| Compound | Case | Theory | Remark | Log10 of the rate constant of crossing the barrier in s⁻¹ (from the adsorbed state, 100 °C) | Log10 of the rate constant of crossing the barrier in s⁻¹ (from the adsorbed state, 200 °C) | Log10 of the rate constant of crossing the barrier in s⁻¹ (from the adsorbed state, 300 °C) | Log10 of the rate constant of crossing the barrier in s⁻¹ (from the adsorbed state, 400 °C) |
|---|---|---|---|---|---|---|---|
| α-cristobalite SiO2(101) with 4.9 single silanols per nm² | reaction O-Cu(acac)* + HCOOH → O-Cu(O2CH)* + Hacac (co-reactant's ligand exchange; following O-H* + Cu(acac)2 → O-Cu(acac)* + Hacac; the grafted Cu is bonded to one O of the surface), 1.63 nm² cell | transition-state theory on RPBE//r2SCAN+rVV10 | r2SCAN+rVV10 missed its lab check on barriers; a higher saddle may lie on the way | -2.6 | 0.7 | 2.9 | 4.5 |